## product complex of the gas-phase ligand exchange SiH3N(CH3)2 + In(CH3)3 → SiH2(CH3)(N(CH3)2) + InH(CH3)2, singlet
ωB97X-D3(BJ) results
In-H distance (bond that the reaction forms): 1.75 Å
In-H Mayer bond order (bond that the reaction forms): 0.91